Computed values

SnGaCuSe4 (space group I-4, #82); r²SCAN+rVV10; electron eff. mass (ab plane) 0.14 m_0; m_e*[001] 0.20 m_0
PmCs5O4 (space group Pmmn, #59); r²SCAN+rVV10; conduction-band effective mass along a 0.43 m_0; effective mass of electrons along the crystallographic b axis 0.55 m_0; m_e*[001] 0.58 m_0
CdP6N12H4 (space group Cmce, #64); r2SCAN meta-GGA; effective mass of electrons along the crystallographic b axis 0.65 m_0; conduction-band effective mass along a 0.85 m_0; m_e*[001] 4.7 m_0
ReAcO4F2 (space group P1, #1); r2SCAN meta-GGA; electron effective mass at 3° from the normal to the bc plane 3.2 m_0; electron m* at 3° relative to [01−1] 7.9 m_0; electron m* at 21° relative to [011] 22 m_0
La5B4N9 (space group Pbcm); r2SCAN meta-GGA; effective mass of electrons along the crystallographic b axis 0.96 m_0; m_e*[001] 1.6 m_0; conduction-band effective mass along a 1.9 m_0
CaSnN2 (space group I-42d); r2SCAN meta-GGA; electron eff. mass (ab plane) 0.32 m_0; m_e*[001] 0.23 m_0